First-principles data

| crystal | system | method | remark | Gibbs free energy increase at 25 °C between the two points that define the ωB97M-V barrier [kJ mol⁻¹] |
|---|---|---|---|---|
| HCl attack on a Sc(OH)F(H2O)-NHSc(OH)2(H2O) cluster representing ScN with Sc–N bond rupture in aqueous medium | 3 further explicit waters, etchant at 1 mol/L, its parts already together, a path on which the metal first binds the new group | B3LYP-D4/C-PCM | this method missed its lab check; the metal has fewer neighbors than in many solids, so may react far more easily than its film; the metal may hold too few waters; ωB97M-V's barriers on metals are below measured ones; forms with a further bridge, which can be much lower, were left out | 50.6 |
| aqueous cleavage of the Si-N bond of the silicon oxynitride cluster model Si(OSiH3)3-NHSiH3 by F⁻ with NH4⁺ | 3 further explicit waters, etchant at 1 mol/L, its parts already together, associative path | B3LYP-D4/C-PCM | this method missed its lab check; ωB97M-V's Si-N barriers are far below those from measured etch rates | 70.1 |
| aqueous-phase Si-N cleavage by HF + H3PO4 in Si(NHSiH3)2(NH2)-NH2 (SiN cluster model) | 3 further explicit waters, etchant at 1 mol/L, its parts already together, associative path | B3LYP-D4/C-PCM | this method missed its lab check; ωB97M-V's Si-N barriers are far below those from measured etch rates | 40.7 |
| F⁻-mediated splitting of Si(OH)2F-OSiH3 (SiO2 model cluster) at its Si–O bond under aqueous conditions | 2 further explicit waters, etchant at 1 mol/L, associative path | B3LYP-D4/C-PCM | this method missed its lab check | 50.4 |
| water-induced Si–O bond scission in aqueous Si(OSiH3)(OH)2-OSiH3 (a molecular model of SiO2) | 4 further explicit waters, in pure water, associative path | B3LYP-D4/C-PCM | this method missed its lab check | 87.9 |
| aqueous cleavage of the Sn-O bond of Sn(OH)3-OGa(OH)2(H2O) (a cluster model of an oxide of In, Ga, Zn or Sn, such as IGZO or ITO) by H2O2 (keeping its O-O bond) | 3 further explicit waters, etchant at 1 mol/L, a path on which the metal first binds the new group | B3LYP-D4/C-PCM | this method missed its lab check; the metal has fewer neighbors than in many solids, so may react far more easily than its film; the metal may hold too few waters; ωB97M-V's barriers on metals are below measured ones; forms with a further bridge, which can be much lower, were left out | 34.5 |
| Si–Br bond-breaking reaction in water between HF and the SiH2(SiH3)–Br cluster model of halogen-etched Si | 3 further explicit waters, etchant at 1 mol/L, associative path | B3LYP-D4/C-PCM | this method missed its lab check; rough, as its top isn't a saddle | 32.4 |
| Si–Si bond cleavage in the silicon cluster model SiHF2-SiH3 by HF and H3O⁺ in aqueous solution | 3 further explicit waters, etchant at 1 mol/L, its parts already together, associative path | B3LYP-D4/C-PCM | this method missed its lab check | 134.4 |
| the aqueous cleavage of the Zr-O bond of Zr(OH)3-OZr(OH)3 (a cluster model of ZrO2) by HF | no further explicit waters, etchant at 1 mol/L, a path on which the metal first binds the new group | B3LYP-D4/C-PCM | this method missed its lab check; the metal has fewer neighbors than in many solids, so may react far more easily than its film; the metal may hold too few waters; ωB97M-V's barriers on metals are below measured ones; forms with a further bridge, which can be much lower, were left out | 64.1 |
| splitting of the silicon–oxygen bond in Si(OH)3-OH by the joint action of H3PO4 and the H3O⁺ cation in water | 3 further explicit waters, etchant at 1 mol/L, its parts already together, associative path | B3LYP-D4/C-PCM | this method missed its lab check | 42.8 |
| aqueous cleavage of the Si-B bond of Si(OH)3-BH3⁻ (a cluster model of boron-doped silicon) by F⁻ | 3 further explicit waters, etchant at 1 mol/L, dissociative path | B3LYP-D4/C-PCM | this method missed its lab check; continuum solvation is poor at so high a charge | 138.1 |
| Si-H cleavage by NH2O⁻(aq) in Si(SiH3)2(OH)-H (cluster model for Si) | 3 further explicit waters, etchant at 1 mol/L, associative path | B3LYP-D4/C-PCM | this method missed its lab check | 68.9 |